Computed values

We ran optB88-vdW on the Ni_{Ir} defect in Mg₂IrInO₆ in R3, rhombohedral (1 in 4) (remark: not the ground state; doubtful: it includes the strain energy of another functional's geometry) and found that its ΔE_sub is 0.62 eV.
When the neutral Scᵢ defect in Sc₃Ag₃InSe₈ in R3̄m, rhombohedral (30-atom cell) is calculated with HSE06, the electronic DOS in a window of about ±0.4 eV centered on the Fermi energy is 0.116 states/eV per atom.
We ran PBEsol on a (100) film of Ta₄Mo (about 11 Å thick ({210} on the underlying cubic axes), with Ni for the outermost Ta) and found that its mean nearest-neighbor separation is 2.659 Å, its vertical distance between the top and bottom atoms is 9.251 Å and its nearest-neighbour separation between a substitutional atom and the host film is 2.527 Å.
When the neutral Vac_{Sr} defect in SrHfCu₄Al₂ in P6̄m2, hexagonal (32-atom cell) is calculated with PBEsol, the electronic DOS in a window of about ±0.4 eV centered on the Fermi energy is 0.473 states/eV per atom.
We ran HSE06 on a titanium-on-iodine substitution (site 2 of 2) in a sheet of LiInI4O12 (1 of 8 replaced) and found that its calculated HOMO-LUMO energy gap ΔEHL is 3.191 eV, its total spin moment ms of the cell is 1 Bohr magnetons and its largest atomic spin magnetic moment is 0.816 Bohr magnetons.
When the neutral Vac_{Zr} defect (8-fold site) in Zr₂Sb in I4/mmm, tetragonal (30-atom cell, Zr-rich) is calculated with LDA (remark: doubtful: it includes the strain energy of another functional's geometry), the defect formation enthalpy ΔHf is 1.85 eV.
We ran r2SCAN on RuPd3Si4 in Pm and found that its mean interatomic distance between silicon and its 8 nearest neighbouring atoms is 2.548 Å.
We ran r2SCAN on the Pt_{Pd} defect (next to 4 Cu, 4 Mg and 6 Pd) in Mg₄Pd₅Cu in P4/mmm, tetragonal (1 in 20) and found that its electronic DOS in a window of about ±0.4 eV centered on the Fermi energy is 0.289 states/eV per atom.
When Au₈Zn₂Sn in C2/m, monoclinic is calculated with PBEsol, the calculated electronic band gap is 0.00 eV.
We ran WC on the (11-20) surface of Al4PAs3 in P3m1 (6.0 Å film) and found that its electron affinity (EA) is 4.47 eV.
We ran HSEsol on the Cu₂Al₅ (101) surface in I4/mmm, tetragonal (8.3 Å film) (remark: doubtful) and found that its electronic DOS in a window of about ±0.2 eV centered on the Fermi energy is 0.317 states/eV per atom.
When the Cu₄GaTe₅ (112̄0) surface in R3m, rhombohedral (4.2 Å film) is calculated with r2SCAN, the mean nearest-neighbor separation is 2.534 Å, the slab thickness between the outermost nuclei is 2.992 Å and the shortest interatomic distance d_min is 2.454 Å.
When the Ni₅Ga₂Sb (100) surface in I4/mmm, tetragonal (5.6 Å film) is calculated with LDA (remark: doubtful: it includes the strain energy of another functional's geometry), the γ_surf is 1.83 J/m^2.
We ran PBEsol on the Cu_{Al} defect in D019 Ti₃Al (1 in 12) (remark: doubtful) and found that its total spin moment ms of the cell is 0.292 Bohr magnetons and its largest atomic spin magnetic moment is 0.019 Bohr magnetons.
When Ta₅Pd in P4/mmm, tetragonal is calculated with mTASK, the electronic DOS in a window of about ±0.4 eV centered on the Fermi energy is 0.842 states/eV per atom.
We ran AM05 on the neutral Sb_{Rh} defect in VRhSb in F4̄3m, cubic (24-atom cell) and found that its electronic DOS in a window of about ±0.4 eV centered on the Fermi energy is 1.041 states/eV per atom, its spin polarization near the Fermi level is 66.00 %, its total spin moment ms of the cell is 12.79 Bohr magnetons and its largest atomic spin magnetic moment is 1.678 Bohr magnetons.
We ran LDA on a (110) film of SrTcO₃ (about 10 Å thick (on the ordered crystal's own axes)) and found that its ionization potential is 4.04 eV.
We ran MACE-MPA-0 (machine-learned potential) on the neutral Oᵢ defect in Ba₆HfO₈ in Fm3̄m, cubic (30-atom cell, from the pure elements) and found that its defect formation enthalpy ΔHf is -0.64 eV.
We ran PBEsol on VMo₄Sn in Cmmm, orthorhombic and found that its average volume per atom is 15.6 A^3/atom.
We ran r2SCAN on a neutral Ta vacancy (site 1 of 5) in Ta5VC3 in P3m1 (36-atom cell, from the pure elements) and found that its defect formation enthalpy ΔHf is 5.29 eV.
When Cd substituting for Al in YbAl2 in Fd-3m (1 in 16) is calculated with HSE06 (remark: doubtful: it includes the strain energy of another functional's geometry), the ΔE_sub is 0.38 eV.
When the Li_{Cd} defect in NaTlCdTe₂ in C2/m, monoclinic (1 in 6) is calculated with HSE06, the calculated largest eigenvalue gap in the neighborhood of the Fermi level is 1.634 eV and the calculated HOMO-LUMO energy gap ΔEHL is 0.000 eV.
When Cu₃AgGe₂S₆ in P1, triclinic is calculated with r2SCAN, the mean interatomic distance between silver and its 4 nearest neighbouring atoms is 2.502 Å.
We ran r2SCAN on BiSbGeO5 in Cm and found that its mass density is 6.903 g cm⁻³, its mean nearest-neighbor separation is 1.908 Å, its cell length a is 5.398 Å, its unit-cell parameter b is 15.88 Å, its c lattice constant is 5.427 Å and its angle between the a and c axes of the conventional cell is 91.53 deg.
We ran HSE06 on the SrLa₂P (112̄0) surface in R3m, rhombohedral (4.1 Å film) and found that its calculated electronic band gap is 0.00 eV.
We ran r2SCAN on the (100) surface of SrZn3 in C2/m (10.6 Å film) and found that its E_vac − EF is 2.89 eV.
When the neutral Vac_{S} defect (next to 1 Hg and 3 Zn) in ordered Hg₀.₂Zn₀.₈S in I4̄, tetragonal (30-atom cell) is calculated with r2SCAN, the mean outward relaxation of the nearest neighbours around the defect is -0.195 Å and the displacement d_max of the most displaced host atom is 1.468 Å.
We ran PET-OMat-S (machine-learned potential) on Sr₂Cu₂HfSe₅ in C2/m, monoclinic and found that its lowest q = 0 optical phonon frequency ν_opt (minus sign if imaginary) is 45.28 cm⁻¹.
When the Si_{As} defect in In₂AlAs₂Sb in I4̄m2, tetragonal (1 in 10) is calculated with HSE06, the calculated largest eigenvalue gap in the neighborhood of the Fermi level is 0.699 eV and the calculated HOMO-LUMO energy gap ΔEHL is 0.000 eV.
We ran HSE06 on the (110) surface of CrMn2Ga in P4/mmm (4.0 Å film) and found that its electronic DOS in a window of about ±0.2 eV centered on the Fermi energy is 0.424 states/eV per atom, its spin polarization near the Fermi level is -4.77 % and its largest atomic spin magnetic moment is 4.410 Bohr magnetons.
When bulk Al (Fm-3m) is measured, the band gap is 0 eV (a metal, no gap). We ran r2SCAN on the fcc Al (001) surface (12.0 Å film) and found that its calculated electronic band gap is 0.00 eV.
When the MgTi (101) surface in P4/nmm, tetragonal (10.9 Å film) is calculated with LDA (remark: doubtful: it includes the strain energy of another functional's geometry), the γ_surf is 1.44 J/m^2.